Compound  System  Method  Remark  Activation barrier from the separately adsorbed reactants [eV]
reaction CH3C(O)CHC(CH2)O* + O* → CH2C(O)CHC(CH2)O* + OH* on the Rh(211) surface  -  optB88-vdW//rev-vdW-DF2  the same calculation in rev-vdW-DF2 missed its lab check; the barrier may be too low, as DFT didn't follow the whole path  0.93
reaction Ir(Me-amd)(CO)2* + O* → Ir(CH3NC(CH3)NCH2)(CO)2* + OH* on Ir(111)  Me-amd: N,N'-dimethylacetamidinate  r2SCAN+rVV10//rev-vdW-DF2  the same calculation in rev-vdW-DF2 missed its lab check  1.35
reaction MoCp2Cl2* + Zn* → MoCp2Cl* + ZnCl* on Mo(110)  -  RPBE//rev-vdW-DF2  the path may rise further; the barrier may be far too high, as the path may not begin at the reactant's lowest pose; only an estimate, as no saddle converged  1.94
reaction CH3C(O)2CHC(CH3)O* + O* → CH3C(O)2CHC(CH2)O* + OH* on the Ru(10-15) surface  -  r2SCAN+rVV10//rev-vdW-DF2  the same calculation in rev-vdW-DF2 missed its lab check  1.26
reaction TiCl4* + SiCl3* → TiCl3* + SiCl4* on Si-terminated TiSi(210) (axes b < c < a)  -  rev-vdW-DF2  this method missed its lab check  2.02
reaction Co(tmeda)Cl2* + Al(N(CH3)2)2* → Co(tmeda)Cl* + Al(N(CH3)2)2Cl* on Al/Co-terminated CoAl(110)  tmeda: tetramethylethylenediamine  r2SCAN+rVV10//rev-vdW-DF2  the same calculation in rev-vdW-DF2 missed its lab check; the energy of spin polarization is rev-vdW-DF2's; close to its periodic image, so may depend on the cell's size; may be too high, as its change with spin is borrowed; only an estimate, as no saddle converged; the slab's lower magnetic state isn't used  0.41
elementary step *H2O + *O → 2 *OH over Co(0001)  -  rev-vdW-DF2  this method missed its lab check; a lower minimum lies just before the saddle  0.29
step in which adsorbed TiF2 and adsorbed H react to give adsorbed TiF and adsorbed HF on Si/Ti-terminated Ti5Si3(0001)  -  r2SCAN+rVV10//rev-vdW-DF2  the same calculation in rev-vdW-DF2 missed its lab check; run without spin, with rev-vdW-DF2's change with spin added; the program warned about an electronic state  3.38
surface reaction NH(ads) + O(ads) → OH(ads) + N(ads) on Ni-terminated δ-Ni2Si(100) (lattice parameters b < a < c)  -  RPBE//rev-vdW-DF2  -  0.85
*Al(CH3)2Cl + *RuF5 → *Al(CH3)2ClF + *RuF4 on Al-terminated RuAl(100)  -  optB88-vdW//rev-vdW-DF2  the same calculation in rev-vdW-DF2 missed its lab check  0.46